Simulation summary

PBEsol gives a neutral La monovacancy (V(La)) (next to 3 Au, 1 La and 12 Ni) in monoclinic La3Ni8Au in Cm (36-atom supercell) (remark: doubtful: a label or description may not fit the structure that was computed) a density of states within about 0.4 eV of the Fermi level of 0.866 states/eV per atom.
HSE06+D3(BJ) predicts that a two-dimensional (2D) nanosheet of trigonal Pt2PdSe6 in P-31m (1L nanosheet) has a calculated band gap of 1.57 eV.
LDA gives a two-dimensional (2D) nanosheet of Pt3NiO8 a calculated widest gap near the Fermi level of 0.756 eV and a calculated gap between filled and empty levels of 0.756 eV.
r2SCAN gives a (11-20)-oriented rhombohedral BaMg2Au surface in R3m (thickness t = 4.8 Å) a surface energy of 0.57 J/m2.
HSE06+D3(BJ) predicts that I substituting for S (site 2 of 6) in NbW3S6Te2 in P3m1 (1 in 18) has a density of states within about 0.4 eV of the Fermi level of 0.132 states/eV per atom.
LAK gives D88 Zr5Si3 a density of states within about 0.4 eV of the Fermi level of 0.472 states/eV per atom.
PET-OMat-S (machine-learned potential) predicts that a (001) slab of orthorhombic Ni3P (trinickel phosphide) in Cmcm (thickness t = 9.9 Å) has a surface energy of 1.95 J/m2.
r2SCAN gives a (010)-oriented monoclinic Sr5AgO6 surface in C2/m (thickness t = 15.8 Å) a mean distance to the nearest neighbour of 2.362 Å, a distance between the film's outermost nuclei of 13.97 Å and a shortest distance between two atoms of 2.163 Å.
HISS gives a (010)-oriented monoclinic Cd3SSe2 surface in Cc (thickness t = 6.4 Å) an ionization potential of 6.49 eV.
LDA predicts that a neutral S monovacancy (V(S)) (site 1 of 2) in tetragonal ordered CdS0.75Te0.25 in P-4m2 (32-atom simulation cell, with respect to the elemental phases) (remark: doubtful: it includes the strain energy of another functional's geometry) has a formation energy of 3.21 eV.
r2SCAN gives P substituting for S (P(S)) (site 3 of 3) in triclinic BaAu2SiS3Se in P1 (x_P = 8.33%) a lattice constant a of 6.460 Å, a lattice constant b of 6.476 Å, a lattice constant c of 6.468 Å, a mean distance from the doped site to its 2 nearest neighbours of 2.270 Å and a change in volume per atom of -1.596 %.
PBEsol predicts that the (010) surface of Ca2Pd2Ge in C2/c (11.2 Å film) has a calculated band gap of 0.00 eV.
PET-OMAD-S (machine-learned potential) predicts that a neutral Au vacancy (site 6 of 7) in Pt2Au13 in P-1 (30-atom cell, Au-rich) has a formation energy of 0.78 eV.
LDA gives cubic Nb2MoCo in Fm-3m a density of states within about 0.2 eV of the Fermi level of 0.989 states/eV per atom, a mean Fermi velocity of 2.973 10⁵ m/s, a spin polarisation near the Fermi level of 17.39 % and a largest spin moment on one atom of 0.738 μB.
PBEsol gives a (10-10) thin film of ordered TaW4.5Mo0.5 (≈8-Å-thick layer, film plane {211} in the underlying cubic frame) a density of states within about 0.2 eV of the Fermi level of 0.806 states/eV per atom.
LDA predicts that monoclinic CdZn4SeS3Te in C2 (remark: doubtful: it includes the strain energy of another functional's geometry) has a formation energy of -0.66 eV/atom.
mBEEF predicts that a (110)-oriented orthorhombic BaCa2Au2 surface in Cmc2_1 (thickness t = 8.3 Å) (remark: doubtful: it includes the strain energy of another functional's geometry) has a surface energy of 0.59 J/m2.
PET-OMAD-S (machine-learned potential) gives Nb5W4Mo in P4/mmm a volume of 16.5 Å³/atom.
SCAN gives rhombohedral AuAlS2 in R-3m a hole mass (harmonic mean over directions) of 0.623 m_e.
r2SCAN predicts that Cr substituting for Mo (Cr(Mo)) in orthorhombic ScMoNi6 in Pmm2 (site fraction 1/4) has a lattice constant a of 4.119 Å, a lattice constant b of 5.113 Å, a lattice constant c of 4.525 Å, a mean distance from the doped site to its 12 nearest neighbours of 2.549 Å and a change in volume per atom of -0.410 %.
HISS gives the (100) surface of Pb7Se6Te in C2/m (13.6 Å film) (remark: doubtful: it includes the strain energy of another functional's geometry) a surface energy of 0.24 J/m2.
PET-MAD-S 1.6 (machine-learned potential) predicts that cubic Hf2AgS4 in Fd-3m has a shear modulus (Hill average) of 21.39 GPa, a Young's modulus (Hill average) of 59.34 GPa, an elastic constant C11 of 106.9 GPa, an elastic constant C12 of 78.07 GPa, an elastic constant C44 of 27.88 GPa and a Poisson's ratio (Hill average) of 0.387.
SevenNet-l3i5+D3(BJ) (machine-learned potential) gives In substituting for Ti (In(Ti)) (site 3 of 3) in monoclinic PbTi3O7 in P2_1/m (site fraction 1/12) a substitution energy of 5.38 eV.
AM05 predicts that a (110) slab of cubic Cs2RuCl6 (cesium hexachlororuthenate) in Fm-3m (thickness t = 10.7 Å) has a largest spin moment on one atom of 1.388 μB.
r2SCAN gives a (100)-oriented tetragonal YFe2GeP surface in I4mm (thickness t = 5.8 Å) (remark: doubtful) a surface energy of 1.66 J/m2.
vdW-DF-cx gives a (100)-oriented orthorhombic ordered Cd0.5Zn0.5O surface in Pna2_1 (thickness t = 11.8 Å) an ionization potential of 5.48 eV.
r2SCAN gives a (100)-oriented tetragonal TiMoVO6 surface in P4_2nm (thickness t = 4.7 Å) a mean distance to the nearest neighbour of 1.836 Å, a distance between the film's outermost nuclei of 4.700 Å and a shortest distance between two atoms of 1.804 Å.
r2SCAN gives H substituting for O (H(O)) (site 3 of 4) in monoclinic Sr2GeO4 (strontium orthogermanate) in P2_1/c (site fraction 1/16) a substitution energy of 5.08 eV.
PBEsol predicts that a neutral O monovacancy (v(O)) in tetragonal VGeO4 in I-4 (30-atom supercell) has a density of states within about 0.4 eV of the Fermi level of 0.359 states/eV per atom, a spin polarisation near the Fermi level of 89.53 %, a net spin moment of the cell of 5 μB and a largest spin moment on one atom of 1.201 μB.
r2SCAN predicts that a (11-20)-oriented rhombohedral CoPt2Ni4 surface in R3m (thickness t = 3.9 Å) has a mean distance to the nearest neighbour of 2.410 Å, a distance between the film's outermost nuclei of 2.766 Å and a shortest distance between two atoms of 2.220 Å.
HISS gives Rh substituting for Pb (Rh(Pb)) in rutile lead(IV) oxide (site fraction 1/8) (remark: doubtful) a net spin moment of the cell of 1 μB.
HSE06 predicts that a neutral Se monovacancy (V(Se)) (next to 1 Hf and 2 Zr) in a sheet of Hf2ZrS4Se2 (27-atom supercell) has an electron affinity of 4.69 eV.